{"compound": "cubic ZnAgPd2", "space_group": "Fm-3m", "method": "HISS", "V/N [A^3/atom]": 15.2}